According to DFT-PBEsol, the band of the rock of NH2 bonded to Hf and Si (mixed with the twist of NH2 bonded to Hf and Si; one mode per cell) at the reacting site after the step N-H* + HfI4 → N-HfI3* + HI on β-Si3N4(0001) surface terminated with 6.0 NH2 and 6.0 NH per nm² (lateral cell size 1.5 nm²) (remark: not checked against measurements; the product may have lower forms; less sure, as it couples to atoms that were held; rough, from few k-points) has an IR intensity per cell summed over both in-plane directions of 29 km/mol.
According to DFT-PBEsol, the band of the skeletal bend at CH bonded to two C and O (mixed with the rock of CH3 bonded to C; one mode per cell) at the reacting site after the step AlMe2(OiPr) → AlMe(OiPr)* + Me* on clean Mo(110) (lateral cell size 1.1 nm²) (remark: not checked against measurements; the product may have lower forms) has an absolute IR intensity A per cell (E-field perpendicular to the surface) of 1.3 km/mol.